Calculated properties

r²SCAN+rVV10 run on monoclinic ZrO2(-111) hydroxylated to 4.5 bridged OH groups/nm², surface O atom (bonded to 3 Zr; 1.2 Å below the surface's top heavy atom; one of 9 alike) finished: d_min(O–Zr) = 2.08 Å, longest O–Zr bond length = 2.27 Å